Simulation summary

Ni2GeO4 [Fd-3m] | r2SCAN+U | mean linear thermal expansion at 300 K 6.0 ppm/K | mean linear thermal expansion from 300 to 1000 K 7.5 ppm/K | fully quasi harmonic thermal expansion at 300 K 6.1 ppm/K | mean Gruneisen parameter at 300 K 1.18 | thermal pressure at 300 K 3.6 MPa/K | zero point swelling 0.75 % of volume